Crystal & Functional & Remark & Thermodynamic threshold (T = 0 K) [eV] \\
\hline
the gas-phase dissociative ionization e⁻ + MoO2H2 → Mo(O)H2⁺ + O + 2 e⁻ & PBE0-D3(BJ)//ωB97X-D3(BJ) & not checked against measurements & 14.63 \\
dissociative electron attachment to gas-phase BCl$_{3}$(NH$_{3}$) giving BCl$_{2}$(NH$_{3}$)⁻ (a weakly bound complex of fragments) + Cl & ωB97M-V//ωB97X-D3(BJ) & not checked against measurements & 4.49 \\